Simulation summary

Task: estimate the RPBE//r2SCAN+rVV10 result for an inhibitor layer of thiophene (bound by thiophene → C4H4S*) on clean Ru(0001) (1.57 nm² supercell) (remark: r2SCAN+rVV10 missed its lab check on layers' densities and losses).
Answer: reaction energy per additional molecule on increasing the coverage from 0 to 0.6 nm⁻² -2.17 eV, reaction energy per additional molecule on increasing the coverage from 0.6 to 1.3 nm⁻² -1.92 eV and reaction energy per additional molecule on increasing the coverage from 1.3 to 1.9 nm⁻² -1.83 eV

Q: What does optB88-vdW on rev-vdW-DF2 geometries give for an ordered monolayer of the silanetriol C6H7F9O3Si (O-H* + R-Si(OH)3 → O-Si(OH)2R* + H2O, R = 1H,1H,2H,2H-perfluorohexyl) on α-quartz SiO2(0001) with 9.7 geminal silanols per nm² (remark: not checked against measurements; the silanes aren't cross-linked; a small difference, which magnifies errors)?
A: The ΔE per added molecule (2.44 → 3.25 molecules/nm², ΔE < 0 favorable) is -0.6 eV.

Q: What does optB88-vdW//r2SCAN+rVV10 give for an inhibitor layer of methoxytrimethylsilane (bound by SiMe3(OMe) → SiC4H11O* + ½ H2) on clean Cu(111) (1.48 nm² supercell) (remark: r2SCAN+rVV10 missed its lab check on layers' densities and losses; the full layer is bonded otherwise than a lone molecule; the full layer is unfavourable at 200 °C and 100 Pa; this layer may not form)?
A: The reaction energy per additional molecule on increasing the coverage from 2 to 2.7 nm⁻² is 0.02 eV and the reaction energy per additional molecule on increasing the coverage from 2.7 to 3.4 nm⁻² is 1.24 eV.

Task: estimate the RPBE//r2SCAN+rVV10 result for an inhibitor layer of hexamethyldisilazane (bound by SiMe3(NHSiMe3) → Si2C6H18N* + ½ H2) on clean TiN(100) (1.78 nm² supercell) (remark: r2SCAN+rVV10 missed its lab check on layers' densities and losses; its electronic state is in doubt).
Answer: reaction energy per additional molecule on increasing the coverage from 0 to 0.6 nm⁻² 1.32 eV, reaction energy per additional molecule on increasing the coverage from 0.6 to 1.1 nm⁻² 1.63 eV, reaction energy per additional molecule on increasing the coverage from 1.1 to 1.7 nm⁻² 1.59 eV and reaction energy per additional molecule on increasing the coverage from 1.7 to 2.2 nm⁻² 5.09 eV

Task: estimate the r2SCAN+rVV10 result for an inhibitor layer of CF3COOH (bound by CF3COOH + NH2* → C2O2F3* + NH3) on amorphous Si3N4, surface groups: 4.3 NH2/nm² + 4.3 NH/nm² (1.16 nm² supercell) (remark: this method missed its lab check on layers' densities and losses; one patch of a glass that a learned potential made; the slab has a lower form).
Answer: reaction energy per additional molecule on increasing the coverage from 0 to 0.9 nm⁻² -0.97 eV, reaction energy per additional molecule on increasing the coverage from 0.9 to 1.7 nm⁻² -0.71 eV, reaction energy per additional molecule on increasing the coverage from 1.7 to 2.6 nm⁻² -0.61 eV, reaction energy per additional molecule on increasing the coverage from 2.6 to 3.4 nm⁻² -0.35 eV and reaction energy per additional molecule on increasing the coverage from 3.4 to 4.3 nm⁻² -0.24 eV

Task: estimate the rev-vdW-DF2//r2SCAN+rVV10 result for an inhibitor layer of trimethoxy(propyl)silane (bound by Si(nPr)(OMe)3 + H* → SiC5H13O2* + CH4O) on Cu2O(100) model of the Cu native oxide, with 5.6 bridging OH sites per nm² (1.43 nm² supercell) (remark: r2SCAN+rVV10 missed its lab check on layers' densities and losses; this layer may not form).
Answer: reaction energy per additional molecule on increasing the coverage from 0 to 0.7 nm⁻² -0.72 eV, reaction energy per additional molecule on increasing the coverage from 0.7 to 1.4 nm⁻² -0.86 eV, reaction energy per additional molecule on increasing the coverage from 1.4 to 2.1 nm⁻² -0.40 eV and reaction energy per additional molecule on increasing the coverage from 2.1 to 2.8 nm⁻² 0.13 eV

Q: What does r2SCAN+rVV10 on rev-vdW-DF2 geometries give for an ordered monolayer of the thiol C11H24S (R-SH → RS* + H*, R = undecyl, H* on a surface anion) on bare m-WO3(001) surface (remark: not checked against measurements; a small difference, which magnifies errors; at one density or more, protons moved, so the layer isn't quite the equation's product)?
A: The ΔE per added molecule (1.84 → 3.69 molecules/nm², ΔE < 0 favorable) is -1.9 eV.

Task: estimate the rev-vdW-DF2//r2SCAN+rVV10 result for an inhibitor layer of trimethoxy(propyl)silane (bound by Si(nPr)(OMe)3 → SiC5H13O2* + CH3O*) on bare TiSi2(001) in the C54 phase (1.57 nm² supercell) (remark: r2SCAN+rVV10 missed its lab check on layers' densities and losses; sensitive to the site; the slab has a lower form).
Answer: reaction energy per additional molecule on increasing the coverage from 0 to 0.6 nm⁻² -2.63 eV, reaction energy per additional molecule on increasing the coverage from 0.6 to 1.3 nm⁻² -2.65 eV and reaction energy per additional molecule on increasing the coverage from 1.3 to 1.9 nm⁻² -1.24 eV

Task: estimate the optB88-vdW on rev-vdW-DF2 geometries result for an ordered monolayer of the carboxylic acid C12H24O3 (R-COOH → RCOO* + H*, R = 11-hydroxyundecyl, H* on a surface anion) on α-Al2O3 (surface orientation (0001), no adsorbates) (remark: not checked against measurements; a small difference, which magnifies errors).
Answer: ΔE per added molecule (2.56 → 3.41 molecules/nm², ΔE < 0 favorable) -4.2 eV and ΔE per added molecule (3.41 → 5.11 molecules/nm², ΔE < 0 favorable) -3.2 eV

Q: What does r2SCAN+rVV10 on rev-vdW-DF2 geometries give for an ordered monolayer of the carboxylic acid C13H23F3O2 (R-COOH → RCOO* + ½ H2, R = 12,12,12-trifluorododecyl) on bare Mo(110) (remark: not checked against measurements; a small difference, which magnifies errors; at one density or more, a carboxylate has bent over, and binds through its carbon too)?
A: The ΔE per added molecule (3.58 → 4.09 molecules/nm², ΔE < 0 favorable) is -2.7 eV and the ΔE per added molecule (4.09 → 4.77 molecules/nm², ΔE < 0 favorable) is -3.4 eV.

Task: estimate the optB88-vdW//r2SCAN+rVV10 result for an inhibitor layer of hexamethyldisilazane (bound by SiMe3(NHSiMe3) + H* → SiC3H9* + SiC3H11N) on amorphous HfO2 with 6.7×10¹⁴ OH/cm² (1.19 nm² supercell) (remark: r2SCAN+rVV10 missed its lab check on layers' densities and losses; one patch of a glass that a learned potential made; this layer may not form).
Answer: reaction energy per additional molecule on increasing the coverage from 0 to 0.8 nm⁻² -0.84 eV, reaction energy per additional molecule on increasing the coverage from 0.8 to 1.7 nm⁻² -0.94 eV, reaction energy per additional molecule on increasing the coverage from 1.7 to 2.5 nm⁻² -0.63 eV and reaction energy per additional molecule on increasing the coverage from 2.5 to 3.3 nm⁻² -0.43 eV

Q: What does rev-vdW-DF2//r2SCAN+rVV10 give for an inhibitor layer of trimethylamine (bound by NMe3 → C3H8N* + ½ H2) on clean W(110) (1.48 nm² supercell) (remark: r2SCAN+rVV10 missed its lab check on layers' densities and losses; its electronic state is in doubt)?
A: The reaction energy per additional molecule on increasing the coverage from 1.3 to 2 nm⁻² is -0.94 eV, the reaction energy per additional molecule on increasing the coverage from 2 to 2.7 nm⁻² is -1.02 eV, the reaction energy per additional molecule on increasing the coverage from 2.7 to 3.4 nm⁻² is -0.17 eV and the reaction energy per additional molecule on increasing the coverage from 3.4 to 4 nm⁻² is 0.12 eV.